| crystal | symmetry | case | functional | remark | result |
|---|---|---|---|---|---|
| Ag | Fm-3m | Te on Ag's site at the coherent twin boundary on (111), relative to its site in the bulk | RPBE on rescaled r2SCAN geometries (VASP) | not checked against measurements | E_seg (hexagonal stacking, 0.0 Å from the fault midplane) -0.019 eV; segregation energy in a cubic-stacked layer 2.4 Å from the fault centre -0.017 eV |
| hafnon (HfO4Si) | - | Si antisite on the Hf site (Si_Hf), net spin 1 μB at charge +1 and 0 μB at charge 0 | HSE06 + one-dimensional multiphonon theory | the same atoms are lower as another defect; such values missed their lab check badly, and real capture can be far faster | hole trapping cross-section at 300 K, direct multiphonon mechanism, trap charge 0 before capture 1.9e-15 cm²; hole trapping cross-section at 150 K, direct multiphonon mechanism, trap charge 0 before capture 2.8e-15 cm²; hole trapping cross-section at 450 K, direct multiphonon mechanism, trap charge 0 before capture 1.4e-15 cm²; hole capture coefficient Cp at 300 K by direct multiphonon capture, initial charge state 0 1.2e-08 cm³/s; Ea(σp) near 300 K, q = 0 before capture -0.02 eV |
| adsorbed CF3CHO on Ir(100) | - | - | optB88-vdW//rev-vdW-DF2 | the same calculation in rev-vdW-DF2 missed its lab check on binding energies | harmonic free energy of adsorption at 10 Pa and 200 °C -0.01 eV; harmonic free energy of adsorption at 10 Pa and 300 °C 0.28 eV; harmonic free energy of adsorption at 10 Pa and 400 °C 0.57 eV |
| interstitial C near the interface of SiO2 on the polar faces of 4H-SiC (model 3) | - | 0.6 Å into the amorphous SiO2 from interface 2, the C face, (000-1), of 4H-SiC against SiO2, bonded to 1 C + 1 O at charge +2, bonded to 1 C + 1 H + 2 Si at charge -2 | HSE06 | one site in one model; includes a wider rearrangement of the stack; the defect moves or rebonds away from this site; not converged with the cell's size; this method missed its lab check; includes rebonding | vertical charge transition level (charge +2 to +1) above the valence-band maximum of 4H-SiC 3.05 eV; E_relax after vertical transition (+2 → +1) 2.77 eV; ΔQ (+2/+1) 15.0 amu^½ Å |
| amorphous InGaZnO4 with a surface OH density of 6.9 nm⁻² | - | band of the O-H stretch of OH bonded to Ga (one mode per cell) at the reacting site before the step O-H* + O-SiH2(NEt2)* → (O)2SiH2* + HNEt2 (earlier: SiH2(NEt2)2 binds at O-H and loses NEt2 as HNEt2), 1.2 nm² cell | PBEsol | one small patch, and a learned potential made the glass | mean internuclear distance r of the bonds taking part in the stretch 0.973 Å |
| reaction Ru(acac)2(CO)2* + O* → Ru(acac)(CO)2* + CH3C(O)2CHC(CH3)O* on Ru(0001) precovered with 5.0 O per nm² | - | 1.59 nm² cell, acac: acetylacetonate | harmonic transition-state theory on r2SCAN+rVV10//rev-vdW-DF2 | the same calculation in rev-vdW-DF2 missed its lab check on clean surfaces' barriers; a lower path, on which other bonds change too, may exist; only an estimate, as no saddle converged; may be too fast, as any rise to the separated fragments isn't counted | base-10 logarithm of the per-site forward rate constant in s⁻¹ at 200 °C and unit coverages -2.4; base-10 logarithm of the per-site forward rate constant in s⁻¹ at 300 °C and unit coverages 0.4; base-10 logarithm of the per-site forward rate constant in s⁻¹ at 400 °C and unit coverages 2.4 |
| amorphous In-Ga oxide (In:Ga = 3:1) | - | O atom (bonded to 3 In and 1 Ga; 2.70 Å from the defect) at interstitial H (charge -1; as a hydroxyl; nearest metals In at 2.4 Å, In at 2.6 Å, In at 2.8 Å, In at 2.8 Å and In at 3.5 Å) | r2SCAN | not checked against measurements; a learned potential made the glass; it may ionize in a larger cell; metals trap two of the electrons, and in HSE06 such forms are almost never as stable as charge +1; includes a lasting rearrangement of the glass; without the cell's charged background, about 0.2 eV higher per unit of positive charge; with the core hole its sign may differ | O 1s BE shift (initial state only) vs. mean O BE of the defect-free film 0.20 eV; ΔEB(O 1s, initial state) with respect to the same site in the defect-free cell 0.29 eV |
| dissociation step N2H4(ad) → 2 NH2(ad) on Mo(321) initially covered with 1.8 × 10¹⁴ acac per cm² | - | 1.67 nm² cell, acac: acetylacetonate | optB88-vdW//rev-vdW-DF2 | not checked against measurements; the layer has a lower arrangement that the search missed | reaction energy with each species adsorbed separately -3.53 eV |
| a-In-Zn-O (cation ratio In:Zn = 1:1) | - | O atom (neighbours Zn at 2.00 Å (which has 4 O), Zn at 2.06 Å (4 O), In at 2.24 Å (6 O), In at 2.29 Å (6 O)), defect-free, quenched sample 6, 1 eV broadening, energy scale calibrated to ZnO's measured peak | r2SCAN with half a core hole | such values missed their lab check; a learned potential made the glass | O K-edge absorption onset at a cross section of 0.25 Mb 531.57 eV; absorption-weighted mean photon energy ⟨E⟩ at the O K edge from 528 to 548 eV 538.26 eV; O K-edge XAS peak position (1st of 3 peaks) 533.9 eV; energy of the 2nd of 3 peaks in the O K-edge XANES 538.5 eV; hν at O K-edge XAS peak 3 of 3 542.3 eV |
| short-circuited TaN(111)/Hf0.5Zr0.5O2(001)/TaN(111) capacitor with a polar Pca2_1 film and Ta-terminated electrodes | - | 8 cation planes thick, ordered alloy, rock-salt TaN strained to fit the film, abrupt single-domain model, polarization counted from cubic fluorite, with 1/2 N added for each outermost cation at its top interface, polarized away from the top interface | HSE06 band edges on the r2SCAN+rVV10 line-up | this method missed its lab check; an electrode reconstructed | electron Schottky barrier height with polarization pointing away from the interface 1.47 eV; n-type Schottky barrier with polarisation pointing towards the interface 2.26 eV; hole barrier Φh at the interface with negative bound polarization charge 4.31 eV; hole barrier height for polarization directed toward the interface 3.52 eV |
| N6Ta5 | P63/mcm | interstitial C atom (C_i), most stable site, C takes a site of N and pushes that atom out, C next to 1 N, host N displaced off the lattice sites | r2SCAN | the real crystal is probably full of vacancies, unlike this ideal one | ħω_min of the three C normal modes (frozen host) 71 meV; energy quantum of the second-highest of the three localised carbon vibrations with the host held fixed 83 meV; highest C vibrational frequency ħω in the rigid-lattice approximation 125 meV |
| a-InGaZnO (In:Ga:Zn = 1:3:6) | - | O atom (bonded to 4 Zn; 2.91 Å from the defect) at an O vacancy holding two H (charge 0; as two H on metals; the missing O was bonded to 1 Ga and 3 Zn; nearest metals Ga at 1.6 Å, Zn at 2.1 Å, Zn at 2.2 Å, Zn at 2.7 Å and Zn at 3.4 Å) | r2SCAN | not checked against measurements; a learned potential made the glass; with the core hole its sign may differ | O 1s BE shift (initial state only) vs. mean O BE of the defect-free film -0.38 eV; ΔEB(O 1s, initial state) with respect to the same site in the defect-free cell 0.00 eV |
| (NH2 + H)/AlN(10-10) at full coverage (one NH2 atop each surface Al, one H atop each surface N) | - | band of the rock of CH3 bonded to N (mixed with the antisymmetric N-C stretch of CH3 bonded to N; the 3rd highest in wavenumber of 3 such; 6 modes per cell) at the reacting site after the step N-H* + Hf(NMe2)4 → N-Hf(NMe2)3* + HNMe2, 0.9 nm² cell | r2SCAN+rVV10 | not checked against measurements; noisy force constants; the product may have lower forms | infrared intensity per cell for polarization perpendicular to the surface 1.7 km/mol |
| Cp2WH2/O2 thermal ALD of W on W(110) | - | doses: 10 Pa for 2 s then 100 Pa for 10 s, with 5 s purges | a mean-field microkinetic model on optB88-vdW//rev-vdW-DF2 (worse than guessing on published processes) | this model missed its lab check; the growth of metal is probably false, as such processes give oxides; the precursor already loosens a ligand as it lands; the model has no sink for the precursor's carbon, so any that stays limits growth; saturation is unsure, as dense layers rebuild the surface; self-limited growth, with solid W17O47 favoured | net W gain per ALD cycle at a substrate temperature of 300 °C 1.8 atoms/nm² |
| pseudomorphic 2 ML Pd/Cu(100) | - | - | r2SCAN+rVV10 | the added element's arrangement is assumed | mean d-band energy of surface-layer Pd relative to the Fermi energy -2.06 eV |
| a-SiO2 (4.1 OH/nm²) | - | reaction O-H* + O-B(OEt)2* → (O)2B(OEt)* + EtOH (later ligand exchange; following O-H* + B(OEt)3 → O-B(OEt)2* + EtOH; the grafted B is bonded to one O of the surface), 1.45 nm² cell | r2SCAN+rVV10 | one patch of a glass that a learned potential made | newly formed B–O bond distance in the final state 1.39 Å |